DFT results

Compound, Symmetry, Method, Result
monoclinic F₆Fe₂Na, "P2, #3", r²SCAN+U, cell volume per atom 12.5 Å^3/atom
Nd3SbO7, Cmcm, r²SCANh, ΔHf -3.13 eV atom⁻¹
tetragonal Te₃Y₂, "P4̄m2, #115", r²SCAN, cell volume per atom 31.7 Å^3/atom
trigonal Br₆ReV, "P3̄1m, #162", r²SCAN+U+rVV10, net spin moment 0.00 μB/atom